Computed values

Task: estimate the r2SCAN result for Zr5C3N2 [C2/m, No. 12].
Answer: DOS within ~0.4 eV of E_F 0.224 states/eV per atom

Task: estimate the HSE06+D3 result for BiAs3S6 [P21/m].
Answer: mean atomic volume 22.5 A^3/atom

Q: What does rMS-RPBEl give for the V_Ag^{0} defect (site 4 of 7) in Ag14GaSn [Amm2, No. 38] (supercell of 32 atoms)?
A: The DOS within ~0.4 eV of E_F is 0.289 states/eV per atom.

Q: What does MS0 give for rock-salt GaN [Fm-3m]?
A: The theoretical largest energy gap near the Fermi level is 0.890 eV and the theoretical HOMO-LUMO energy gap ΔE_HL is 0.890 eV.
Experiment gives GaN (P63mc) a band gap of 3.39 eV (bulk).

Task: estimate the PBEsol result for a neutral Ni-on-Co antisite (next to 8 Co, 2 Cu and 2 Ni) in Co4NiCu [R3] (24-atom cell, from the pure elements).
Answer: defect formation enthalpy ΔH_f -0.05 eV

Task: estimate the r2SCAN result for In3AlN2P2 [Pmm2, No. 25].
Answer: DOS within ~0.4 eV of E_F 0.076 states/eV per atom

Task: estimate the r2SCAN result for Al8AsSb7 [P3m1].
Answer: a-axis lattice constant 4.312 Å and unit cell dimension c 28.43 Å

Task: estimate the HSE06 result for the V_Al^{0} defect in Zr5AlSb3 [P6_3/mcm, No. 193] (supercell of 36 atoms).
Answer: DOS within ~0.4 eV of E_F 0.444 states/eV per atom

Task: estimate the vdW-DF2 result for the As_Cu^{0} defect (5-fold site) in Ba2AgCu3As4 [P-4m2, No. 115] (30-atom supercell, elemental reference states) (remark: doubtful: it includes the strain energy of another functional's geometry).
Answer: defect formation enthalpy ΔH_f 1.74 eV

Task: estimate the SevenNet-l3i5 (machine-learned potential) result for the N_O defect (3-fold site) in fergusonite-type europium orthotantalate (sublattice concentration 1/16).
Answer: substitution energy 4.66 eV

Q: What does r2SCAN give for a (0001) film of FeCo4 (about 8 Å thick ({111} on the underlying cubic axes), with Ni for the outermost Co)?
A: The magnetic moment per atom is 1.81 μB per atom.

Q: What does LDA give for a sheet of MoVSeTe3 [C2/m] (1 layer) (remark: doubtful: it includes the strain energy of another functional's geometry)?
A: The formation energy per atom is -0.23 eV per atom.

Q: What does r2SCAN+rVV10 give for the Au_Ru defect (next to 7 Al, 6 Ru and 1 Ta) in TaRu6Al5 [C2/m, No. 12] (sublattice concentration 1/18)?
A: The DOS within ~0.4 eV of E_F is 0.514 states/eV per atom.

Q: What does r2SCAN give for the (110) surface of full-Heusler ZrNi2Sn (slab thickness = 11.0 Å)?
A: The surface energy is 1.59 J m-2.

Q: What does HSE06 give for the Na_La defect in rhombohedral perovskite LaNiO3 (sublattice concentration 1/8)?
A: The electron spin polarization in an energy window around E_F is 99.99 %.

Task: estimate the r2SCAN result for Fe6Ga [R-3m, No. 166].
Answer: mean atomic volume 11.9 A^3/atom

Q: What does PET-MAD-S 1.6 (machine-learned potential) give for Ca2Mg4Zn [R-3m, No. 166] (remark: without LO-TO splitting)?
A: The highest-frequency Γ mode without LO–TO splitting is 254 cm-1.

Q: What does rVV10 give for the Se_Pt^{0} defect (site 2 of 3) in Pt5Se8Te2 [P-3m1, No. 164] (supercell of 45 atoms)?
A: The DOS within ~0.4 eV of E_F is 0.333 states/eV per atom.

Task: estimate the MACE-MPA-0 (machine-learned potential) result for the Sb_Mo defect in MoVSe2Te2 [P3m1, No. 156] (sublattice concentration 1/4) (remark: doubtful: it includes the strain energy of another functional's geometry).
Answer: substitution energy 3.00 eV

Q: What does PET-OMat-S (machine-learned potential) give for a neutral P vacancy (9-fold site) in Cs3RbAg2P2 [Pm] (32-atom cell, from the pure elements)?
A: The defect formation enthalpy ΔH_f is 2.19 eV.

Task: estimate the HSE06 result for the (101) surface of Zr2Sn [I4/mcm, No. 140] (slab thickness = 6.6 Å).
Answer: WF 3.50 eV

Task: estimate the PBEsol result for ZrVAt6 [P-31m].
Answer: maximum spin magnetic moment on a single atom 2.341 μ_B

Q: What does TM give for Al2Co2Ni2CuAg [Cmmm, No. 65]?
A: The DOS within ~0.4 eV of E_F is 0.724 states/eV per atom, the electron spin polarization in an energy window around E_F is -51.12 % and the maximum spin magnetic moment on a single atom is 0.970 μ_B.

Q: What does HISS give for the Ni_In defect in pyrochlore indium germanate (sublattice concentration 1/8)?
A: The theoretical HOMO-LUMO energy gap ΔE_HL is 0.726 eV, the total spin magnetic moment of the cell is 3 μ_B and the maximum spin magnetic moment on a single atom is 2.092 μ_B.